A surface N atom (bonded to H and Si, and to Hf of the adsorbate; 0.7 Å below the adsorbate-free surface's top heavy atom) beside reacted HfI4 (split into HfI3 (on N) and I (on Si)) on amorphous Si3N4 with 4.3 NH2 and 4.3 NH per nm² (coverage 0.86 per nm²) was studied in r²SCAN+rVV10 (remark: one small patch, and a learned potential made the glass; the surface is metastable, as it has a lower form; other products may be lower), where its bond length d(N-H) equals 1.02 Å, its bond length d(N-Si) equals 1.71 Å and its N–Hf bond length to the adsorbate equals 2.06 Å.